Compound  Space group  System  Method  Remark  Net spin on all the La atoms [electrons]  Net spin on all the O atoms [electrons]  Net spin on all the Si atoms [electrons]
hexagonal La2O3  P-3m1  complex formed by Si substituting for La and the La vacancy, -1 charge state, S = 1/2, symmetry close to C1  PBEsol on HSE06 geometries  this charge is never the stable one  -0.01  1.01  0.00